DFT results

- HfTiO4 in I-4m2, (100) surface, 3.9 Å film: PBE+U EA 3.39 eV
- GaAl2Sb2As in Imm2, (100) surface, 8.6 Å film: HSE06@PBE EA 3.75 eV
- 3R-moly disulfide in R3m, isolated sheet, 4-layer slab: PBE+D3(BJ) (remark: doubtful) EA 4.17 eV [experimental value: MoS2 (P63/mmc): electron affinity 4 eV]
- WSeS in C2/m, sheet, 4 layers: PBE+D3(BJ) EA 3.90 eV